First-principles data

non-crystalline Ge0.32As0.07Se0.61 was studied in r²SCAN+rVV10 (remark: a learned potential made the glass; this method failed its lab check; its conductivities tend to be low), where its Allen-Feldman thermal conductivity at 100 K equals 0.143 W/mK, its Allen-Feldman thermal conductivity at 150 K equals 0.154 W/mK, its Allen-Feldman thermal conductivity at 200 K equals 0.159 W/mK, its Allen-Feldman thermal conductivity at 250 K equals 0.161 W/mK, its Allen-Feldman thermal conductivity at 400 K equals 0.164 W/mK and its Allen-Feldman thermal conductivity at 500 K equals 0.165 W/mK. Within r²SCAN+rVV10, non-crystalline Hf0.8Ta0.15La0.05O2.05 (remark: a learned potential made the glass; this method failed its lab check; its conductivities tend to be low) is found to have an Allen-Feldman thermal conductivity at 600 K of 0.966 W/mK.